First-principles data

At the r²SCAN+rVV10 level, the barium iron sulfide Ba2FeS4 (#2) shows a total magnetic moment per atom of 0.00 Bohr magnetons per atom.
As measured, Ca(Al0.5Ta0.5)O3 (alloy, perovskite, P21/c) has a static permittivity of 20 (ceramic, microwave frequency). According to DFT (r2SCAN), the calcium aluminum tantalum oxide Ca2AlTaO6 (#14) has a static k value of 21.1.
According to hybrid DFT (HSE06), Cu2HgSiO4 (#31) has an E_f of -1.23 eV/atom.
According to DFT (r2SCAN), a (100)-oriented surface of defect chalcopyrite HgAl2S4 has an E_surf of 0.54 J/m^2.
At the DFT (r2SCAN) level, the yttrium aluminum oxide YAl3O6 (#15) shows a shear modulus of 90 GPa and an elastic modulus of 230 GPa.
According to DFT (r2SCAN), a (114)-oriented surface of V6WRu intermetallic (#139) has an E_surf of 3.00 J/m^2.
At the r²SCAN+rVV10 level, Ag2HgSnTe4 (I-42m) shows a B0 of 44 GPa.
According to r²SCAN+rVV10, the cadmium zinc telluride CdZnTe2 (#115) has a B0 of 47 GPa.
At the DFT (r2SCAN) level, AlSi2C2N (#186) shows a total magnetic moment per atom of 0.00 Bohr magnetons per atom.
According to G0W0 with spin-orbit coupling, the lanthanum bismuth sulfide La3BiS3 (#198) has a calculated band gap of 1.38 eV.
At the DFT (r2SCAN) level, the neutral point defect V_Ir in TaIrSn intermetallic (#131) (Ir-rich conditions) shows an E_f of 4.94 eV.
According to hybrid DFT (HSE06), Ag2Te2O7 (#74) has a calculated band gap of 0.67 eV.